First-principles data

formula, symmetry, case, method, result
zinc-blende InAs, -, "Al replacing In, neutral", HSE06, d(Al–As) for the 4 closest As atoms 2.50 angstrom; force constant k of the Al–As stretch (4 nearest As atoms) 4.8 eV/Å²
zinc-blende GaAs, F-43m, "interstitial Al, charge +1", r2SCAN, minimum aluminum–arsenic separation r_min 2.43 angstrom; Al–As stretching force constant for the nearest As atom 6.6 eV/Å²; 2nd to 4th shortest Al–As interatomic distance 2.52 angstrom; radial force constant kr between Al and each of the 2nd to 4th closest neighbouring As atoms 4.6 eV/Å²; minimum aluminum–gallium separation r_min 2.62 angstrom; Al–Ga stretching force constant for the nearest Ga atom 3.8 eV/Å²
cubic BAs, F-43m, "Al replacing B, neutral", r2SCAN, d(Al–As) for the 4 closest As atoms 2.30 angstrom; force constant k of the Al–As stretch (4 nearest As atoms) 12.1 eV/Å²
zinc-blende AlAs, F-43m, -, r2SCAN, d(Al–As) for the 4 closest As atoms 2.46 angstrom; force constant k of the Al–As stretch (4 nearest As atoms) 5.8 eV/Å²